Simulation summary

amorphous ternary oxide containing gallium and zinc in a mole ratio of 5 to 1, Ga atom (bonded to 4 O; 3.26 Å from the defect) at an O vacancy (charge +2; the missing O was bonded to 3 Ga; nearest metals Ga at 2.2 Å, Ga at 2.3 Å, Ga at 2.4 Å, Ga at 2.9 Å and Ga at 3.3 Å)
functional: HSE06 on r2SCAN geometries
remark: such values missed their lab check; a learned potential made the glass
⁷¹Ga quadrupole coupling constant (C_Q): -22.0 MHz

amorphous ternary oxide containing gallium and zinc in a mole ratio of 2 to 1, Ga atom (bonded to 4 O; 2.34 Å from the defect) at interstitial H (charge +1; as a hydroxyl; nearest metals Ga at 2.3 Å, Zn at 2.6 Å, Zn at 2.6 Å, Ga at 3.1 Å and Zn at 3.1 Å)
functional: HSE06 on r2SCAN geometries
remark: such values missed their lab check; a learned potential made the glass
⁷¹Ga quadrupole coupling constant (C_Q): -16.9 MHz